BEEF-vdW run on SnAg2RaSe4 (I222), (001) surface, 8.5 Å thick layer finished: IP = 5.45 eV
optB88-vdW run on M-TaYO4 (C2/c), substitutional Mo impurity at the Y site (MoY), site fraction 1/8 (remark: doubtful: it includes the strain energy of another functional's geometry) finished: ΔE_sub = 7.66 eV
GGA-PBEsol run on Zn4CdMgS6 (P3m1), neutral H at an interstitial site (H(i)), 36-atom supercell, elemental reference states finished: formation energy E_f = 2.10 eV
r²SCAN run on V2Ti (I4/mmm), (110) surface, 8.6 Å thick layer finished: work function = 4.68 eV
HSE run on Zn3PtBa (Cmc21), (010) surface, 18.0 Å thick layer (remark: doubtful: the cells may differ in a second way, such as a distortion that only some of them made, so their differences needn't come from the stated change) finished: work function = 2.75 eV
r2SCAN+D3(BJ) run on InGa3Se3S (Pm), sheet, 2 layers finished: harmonic average of the effective mass of holes over crystal directions = 3.122 m_0
r²SCAN run on BaCsTeF (P4/nmm) finished: bulk modulus = 26 GPa
HSE run on PbMgF6 (R-3), (11-20) surface, 5.3 Å thick layer finished: CBM depth below vacuum = 6.22 eV